Computed values

With HSE06+D3, we obtain for tetragonal InBS$_{2}$ [I4/mcm] a V/N of 18.3 Å³ per atom.

With r2SCAN+U, we obtain for trigonal Sr$_{3}$Fe$_{2}$TeO$_{9}$ [P-3m1] a highest magnetic moment on any atom of 3.83 μ_B, a magnetization of 0.00 T and an energy of the lowest non-ferromagnetic order relative to the ferromagnetic state of -263 meV per magnetic atom.

Calculations on orthorhombic Cu$_{3}$W$_{2}$O$_{9}$ [Pnma] with r2SCAN+U yield a bulk elastic modulus of 54 GPa.

With r²SCAN, we obtain for tetragonal CaLaSe$_{2}$ [P4/mmm] a bulk elastic modulus of 63 GPa.